Formula; System; Functional; Remark; Result
Ga₂O₃ in the amorphous state; "O atom (bonded to 3 Ga; 3.13 Å from the defect) at an O vacancy holding one H (charge -1; as H on metal; the missing O was bonded to 3 Ga; nearest metals Ga at 1.1 Å, Ga at 1.6 Å, Ga at 2.5 Å, Ga at 3.1 Å and Ga at 3.4 Å)"; r2SCAN; "such values missed their lab check; a learned potential made the glass; metals trap two of the electrons, and in HSE06 such forms are almost never as stable as charge +1"; "oxygen-17 quadrupolar coupling C_Q 6.16 MHz; quadrupolar asymmetry parameter ηQ 0.42"
a-InGaZnO₄ at a low density of 4.75 g/cm³; "O atom (bonded to 1 In, 1 Ga and 1 Zn; 2.76 Å from the defect) at an O vacancy holding two H (charge 0; as two H on metals; the missing O was bonded to 1 In and 3 Zn; nearest metals Zn at 1.9 Å, In at 2.0 Å, Zn at 2.1 Å, Zn at 2.9 Å and Zn at 3.1 Å)"; r2SCAN; "such values missed their lab check; a learned potential made the glass"; "oxygen-17 quadrupolar coupling C_Q 4.73 MHz; quadrupolar asymmetry parameter ηQ 0.77"
amorphous In-Ga-Zn oxide (In:Ga:Zn = 4:2:3); "O atom (bonded to 2 In and 2 Zn; 2.87 Å from the defect) at an O vacancy (charge +2; the missing O was bonded to 2 In and 2 Zn; nearest metals Zn at 2.3 Å, In at 2.5 Å, Zn at 2.6 Å, In at 3.1 Å and In at 3.3 Å)"; LAK on r2SCAN geometries; "such values missed their lab check; a learned potential made the glass"; oxygen-17 quadrupolar coupling C_Q 3.72 MHz
amorphous In-Ga-Zn oxide (In:Ga:Zn = 1:3:2); "O atom (bonded to 2 Ga and 2 Zn; to 2 Ga and 1 Zn without the defect; 3.04 Å from the defect) at an O vacancy (charge 0; the missing O was bonded to 1 In and 2 Ga; nearest metals Ga at 1.5 Å, Ga at 1.6 Å, In at 2.7 Å, Zn at 3.3 Å and In at 3.5 Å)"; HSE06 on r2SCAN geometries; "such values missed their lab check; a learned potential made the glass"; oxygen-17 quadrupolar coupling C_Q 3.70 MHz
amorphous In-Zn mixed oxide with a molar In-to-Zn ratio of 1:5; O atom (bonded to 4 Zn at 1.92 to 2.09 Å), defect-free, quenched sample 1; LAK on r2SCAN geometries; "such values missed their lab check; a learned potential made the glass; the sign means little, as η is near 1"; oxygen-17 quadrupolar coupling C_Q 1.51 MHz
amorphous In-Zn oxide (In:Zn = 1:3); "O atom (bonded to 2 In and 2 Zn; 2.70 Å from the defect) (the higher in coupling of 2 such) at interstitial H (charge -1; as a hydroxyl; nearest metals Zn at 2.2 Å, Zn at 2.3 Å, In at 2.5 Å, In at 2.6 Å and In at 2.6 Å)"; HSE06 on r2SCAN geometries; "such values missed their lab check; a learned potential made the glass; it may ionize in a larger cell; metals trap two of the electrons, and in HSE06 such forms are almost never as stable as charge +1; includes a lasting rearrangement of the glass"; oxygen-17 quadrupolar coupling C_Q 4.44 MHz
amorphous In-Ga-Zn oxide (In:Ga:Zn = 1:1:4); "O atom (bonded to 1 In and 3 Zn; 2.99 Å from the defect) at an O vacancy (charge 0; the missing O was bonded to 1 Ga and 3 Zn; nearest metals Zn at 1.5 Å, Ga at 1.6 Å, Zn at 2.2 Å, Zn at 2.6 Å and Zn at 2.8 Å)"; LAK on r2SCAN geometries; "such values missed their lab check; a learned potential made the glass; includes a lasting rearrangement of the glass; the sign means little, as η is near 1"; oxygen-17 quadrupolar coupling C_Q 2.07 MHz
amorphous In-Zn mixed oxide with a molar In-to-Zn ratio of 2:1; O atom (bonded to 3 In at 2.09 to 2.14 Å), defect-free, quenched sample 1; r2SCAN with semicore states; "such values missed their lab check; a learned potential made the glass"; oxygen-17 quadrupolar coupling C_Q 4.05 MHz
amorphous In-Ga-Zn-O (In:Ga:Zn = 1:2:1); "O atom (bonded to 1 In and 2 Ga; 3.50 Å from the defect) at an O vacancy (charge +2; the missing O was bonded to 1 In and 2 Ga; nearest metals Ga at 2.0 Å, In at 2.4 Å, Ga at 2.6 Å, Zn at 2.6 Å and In at 3.2 Å)"; r2SCAN; "such values missed their lab check; a learned potential made the glass; includes a lasting rearrangement of the glass"; "oxygen-17 quadrupolar coupling C_Q 3.85 MHz; quadrupolar asymmetry parameter ηQ 0.09"
amorphous Ga-Zn mixed oxide with a molar Ga-to-Zn ratio of 1:2; "O atom (bonded to 2 Ga and 1 Zn; 3.39 Å from the defect) at an O vacancy (charge 0; the missing O was bonded to 4 Zn; nearest metals Zn at 1.5 Å, Zn at 1.5 Å, Zn at 1.8 Å, Ga at 2.9 Å and Zn at 3.0 Å)"; HSE06 on r2SCAN geometries; "such values missed their lab check; a learned potential made the glass"; oxygen-17 quadrupolar coupling C_Q 5.51 MHz
amorphous In-Ga-Zn-O (In:Ga:Zn = 2:1:1); O atom (bonded to 1 In, 1 Ga and 2 Zn at 1.88 to 2.25 Å), defect-free, quenched sample 3; HSE06 on r2SCAN geometries; "such values missed their lab check; a learned potential made the glass; the sign means little, as η is near 1"; oxygen-17 quadrupolar coupling C_Q -2.61 MHz
amorphous In-Zn oxide (In:Zn = 1:1); "O atom (bonded to 2 In and 2 Zn; 3.07 Å from the defect) at an O vacancy (charge 0; the missing O was bonded to 2 In and 1 Zn; nearest metals Zn at 1.7 Å, In at 1.7 Å, In at 2.1 Å, In at 3.2 Å and In at 3.4 Å)"; HSE06 on r2SCAN geometries; "such values missed their lab check; a learned potential made the glass"; oxygen-17 quadrupolar coupling C_Q -2.33 MHz
amorphous In-Ga-Zn-O (In:Ga:Zn = 2:1:2); "O atom (bonded to 1 In and 2 Zn; to 1 In and 3 Zn without the defect; 3.87 Å from the defect) at interstitial H (charge +1; as a hydroxyl; nearest metals Ga at 2.3 Å, Zn at 2.5 Å, In at 2.5 Å, Ga at 2.6 Å and Zn at 2.9 Å)"; LAK on r2SCAN geometries; "such values missed their lab check; a learned potential made the glass; the sign means little, as η is near 1"; oxygen-17 quadrupolar coupling C_Q -4.28 MHz
amorphous In-Ga-Zn-O (In:Ga:Zn = 3:1:1); "O atom (neighbours Ga at 1.82 Å (which has 5 O), Zn at 1.93 Å (4 O), In at 2.11 Å (5 O); 2.78 Å from the defect) at an O vacancy (charge +2; the missing O was bonded to 2 In and 1 Zn; nearest metals In at 2.6 Å, In at 2.6 Å, Zn at 2.9 Å, Ga at 3.1 Å and In at 3.5 Å)"; r2SCAN; "such values missed their lab check; a learned potential made the glass; includes a lasting rearrangement of the glass"; "oxygen-17 quadrupolar coupling C_Q 4.98 MHz; quadrupolar asymmetry parameter ηQ 0.66"
amorphous In-Ga-Zn-O (In:Ga:Zn = 2:2:1); "O atom (bonded to 2 In, 1 Ga and 1 Zn; 3.21 Å from the defect) at interstitial H (charge -1; as H on metal; nearest metals Zn at 1.8 Å, In at 1.8 Å, Ga at 2.5 Å, Ga at 3.1 Å and In at 3.2 Å)"; r2SCAN; "such values missed their lab check; a learned potential made the glass; usually not the lowest form at this charge; the sign means little, as η is near 1"; "oxygen-17 quadrupolar coupling C_Q 1.98 MHz; quadrupolar asymmetry parameter ηQ 0.91"
amorphous In-Ga-Zn oxide (In:Ga:Zn = 5:1:3); "O atom (bonded to 2 In and 1 Zn; to 1 In and 2 Zn without the defect; 2.71 Å from the defect) at an O vacancy holding two H (charge 0; as two H on metals; the missing O was bonded to 3 In and 1 Zn; nearest metals In at 2.0 Å, In at 2.5 Å, Zn at 2.5 Å, In at 2.7 Å and In at 2.8 Å)"; LAK on r2SCAN geometries; "such values missed their lab check; a learned potential made the glass; includes a lasting rearrangement of the glass"; oxygen-17 quadrupolar coupling C_Q 4.28 MHz
amorphous In-Ga-Zn-O (In:Ga:Zn = 4:1:1); "O atom (bonded to 3 In and 1 Ga; 3.18 Å from the defect) at interstitial H (charge -1; as H on metal; nearest metals In at 1.9 Å, In at 2.1 Å, In at 2.9 Å, In at 3.0 Å and Zn at 3.4 Å)"; HSE06 on r2SCAN geometries; "such values missed their lab check; a learned potential made the glass; usually not the lowest form at this charge"; oxygen-17 quadrupolar coupling C_Q 1.62 MHz